Simulation summary

1. clean Mo(110) surface, surface Mo atom (bonded to H and 10 Mo, and to C of the adsorbate; level with the adsorbate-free surface's top heavy atom; one of 2 alike) beside reacted SiMe3F (split into C2H6FSi (on Mo) and CH3 (on Mo)), coverage 0.89 × 10¹⁴ cm⁻²: RPBE ΔSCF on r²SCAN+rVV10 geometries (remark: its lab check passed, but had no case like this; other products may be lower) Mo 3d5/2 core-level binding energy relative to EF (calibrated against one experimental peak) 227.73 eV, Mo 3d5/2 CLS relative to the substrate component -0.16 eV
2. clean Ta(110) surface, Mo atom (bonded to 4 Ta of the surface) of reacted MoCl5 (split into Mo (on Ta) and 5 × Cl (on Ta)), coverage 0.81 × 10¹⁴ cm⁻²: PBEsol ΔSCF on r²SCAN+rVV10 geometries (remark: its lab check passed, but had no case like this; its calibration, in a metal, may not carry over; other products may be lower; less sure for a transition metal in a compound) Mo 3d5/2 core-level binding energy relative to EF (calibrated against one experimental peak) 226.75 eV
3. amorphous Al2O3 bearing 7.2 OH groups per square nanometer, Mo atom (bonded to 4 N) of intact adsorbed Mo(NtBu)2(NMe2)2, coverage 0.45 × 10¹⁴ cm⁻²: r²SCAN ΔSCF on r²SCAN+rVV10 geometries (remark: its lab check passed, but had no case like this; one small patch, and a learned potential made the glass; the surface is metastable, as it has a lower form; its calibration, in a metal, may not carry over; at best metastable, as a reacted form is lower; a bond of the surface opens; less sure for a transition metal in a compound) EB(Mo 3d5/2) (adsorbate-free surface E_vac = 0, calibrated to one experimental line) 235.87 eV
4. bare θ-TaN(0001), ending in Ta, Mo atom (in Cl2Mo; bonded to 2 Cl, and to 3 Ta of the surface) of reacted MoCl5 (split into Cl2Mo (on Ta) and 3 × Cl (on Ta)), coverage 1.12 × 10¹⁴ cm⁻²: r²SCAN ΔSCF on r²SCAN+rVV10 geometries (remark: its lab check passed, but had no case like this; the surface is metastable, as it has a lower form; its calibration, in a metal, may not carry over; other products may be lower; less sure for a transition metal in a compound) Mo 3d5/2 core-level binding energy relative to EF (calibrated against one experimental peak) 227.26 eV
5. pristine GaN (10-10) facet, Mo atom (bonded to 6 F, and to N of the surface) of intact adsorbed MoF6, coverage 1.01 × 10¹⁴ cm⁻²: r²SCAN ΔSCF on r²SCAN+rVV10 geometries (remark: its lab check passed, but had no case like this; its calibration, in a metal, may not carry over; less sure, as electrons probably drifted into a level that the hole pulls down; functionals disagree widely; less sure for a transition metal in a compound) EB(Mo 3d5/2) (adsorbate-free surface E_vac = 0, calibrated to one experimental line) 237.97 eV